First-principles data

At the r2SCAN level, Ba3 O6 W1 [Cc, No. 9] shows a formation energy of -2.94 eV per atom. According to HSE06+D3, Mo13 Pd1 S26 [P-3, No. 147] has a formation energy of -0.92 eV per atom. According to HSE06, Be1 N4 Si2 Zn1 [Pmn21, No. 31] has a formation energy of -1.04 eV per atom. According to r2SCAN, La1 Ni1 Sb1 [P63/mmc, No. 194] has a formation energy of -0.97 eV per atom.